Crystal & System & Functional & Remark & Result \\
\hline
bare RuAl (110) substrate & surface Al atom (bonded to 6 Ru and 3 Al, and to S of the adsorbate; level with the adsorbate-free surface's top heavy atom) beside intact adsorbed COS, 1.00 nm⁻² coverage & PBEsol ΔSCF on r2SCAN+rVV10 geometries & its lab check passed, but had no case like this; its calibration, in a metal, may not carry over; at best metastable, as a reacted form is lower & Al 2p3/2 core-electron binding energy (CEBE) from E$_{F}$ on a scale anchored to one measured line 72.19 eV \\
bare, unpassivated (0001) surface of the α polymorph of Al$_{2}$O$_{3}$ & surface Al atom (bonded to 3 O, and to F of the adsorbate; 0.3 Å above the adsorbate-free surface's top heavy atom) beside intact adsorbed XeF2, 0.73 nm⁻² coverage & r2SCAN ΔSCF on r2SCAN+rVV10 geometries & its lab check passed, but had no case like this; its calibration, in a metal, may not carry over; at best metastable, as a reacted form is lower & Al 2p3/2 XPS binding energy referred to the vacuum level of the surface before adsorption and calibrated to a single measured peak 78.53 eV \\
bare AlN (10$\bar{1}$0) substrate & surface Al atom (bonded to 3 N, and to O of the adsorbate; 0.1 Å below the adsorbate-free surface's top heavy atom) beside intact adsorbed MeOH, 1.08 nm⁻² coverage & HSE06 ΔSCF on r2SCAN+rVV10 geometries & its lab check passed, but had no case like this; its calibration, in a metal, may not carry over; at best metastable, as a reacted form is lower & Al 2p3/2 XPS binding energy referred to the vacuum level of the surface before adsorption and calibrated to a single measured peak 78.08 eV \\
bare NiAl (110) substrate & surface Al atom (bonded to 6 Ni and 4 Al, and to C of the adsorbate; level with the adsorbate-free surface's top heavy atom) beside reacted GaMe3 (split into C2H6Ga (on Ni) and CH3 (on Al and Ni)), 1.08 nm⁻² coverage & PBEsol ΔSCF on r2SCAN+rVV10 geometries & its lab check passed, but had no case like this; its calibration, in a metal, may not carry over; other products may be lower & Al 2p3/2 core-electron binding energy (CEBE) from E$_{F}$ on a scale anchored to one measured line 72.71 eV \\
uncovered (111) face of aluminum & surface Al atom (bonded to 6 Al, and to Cl of the adsorbate; 0.4 Å above the adsorbate-free surface's top heavy atom) beside reacted SiCl4 (split into Cl3Si (on Al) and Cl (on Al)), 0.91 nm⁻² coverage & r2SCAN ΔSCF on r2SCAN+rVV10 geometries & its lab check passed, but had no case like this; other products may be lower & Al 2p3/2 core-electron binding energy (CEBE) from E$_{F}$ on a scale anchored to one measured line 73.01 eV; Al 2p3/2 core-level shift with respect to the substrate line 0.36 eV; initial-state contribution to the Al 2p3/2 core-level shift relative to the substrate peak 0.29 eV; Al 2p3/2 core-level shift from the substrate line (final-state part only) 0.07 eV \\